{"formula": "a parallel bilayer of InSe with its upper layer shifted 1/6 of the cell's long diagonal from AbbA AbbA stacking", "case": "at +4% biaxial strain, sites lettered from the bottom, anions in capitals, AbbA BccB is at 1/3", "xc": "r²SCAN+rVV10", "remark": "not checked against measurements", "relative stacking energy (AbbA BccB set to zero) [meV per unit cell]": 71.82, "van der Waals gap (distance between facing atomic planes) [Å]": 3.540, "out-of-plane potential difference (top minus bottom, in vacuum) [mV]": 4.9}
{"formula": "bilayer of GaSe-type In2SSe (S-In-In-Se from the bottom) on InSe midway between AbbA BccB and AbbA CaaC stacking", "case": "atomic planes listed from the bottom, A/B/C for anions, layers strained to share one in-plane unit cell", "xc": "r²SCAN+rVV10", "remark": "not checked against measurements", "relative stacking energy (AbbA BccB set to zero) [meV per unit cell]": 20.34, "van der Waals gap (distance between facing atomic planes) [Å]": 3.199, "out-of-plane potential difference (top minus bottom, in vacuum) [mV]": 143.1}
{"formula": "parallel-aligned GaSe homobilayer halfway along the AbbA BccB to AbbA CaaC switching pathway", "case": "anion positions in capital letters, lowest atomic plane first", "xc": "optB86b-vdW", "remark": "not checked against measurements; sensitive to the choice of valence shells", "relative stacking energy (AbbA BccB set to zero) [meV per unit cell]": 14.69, "van der Waals gap (distance between facing atomic planes) [Å]": 3.331}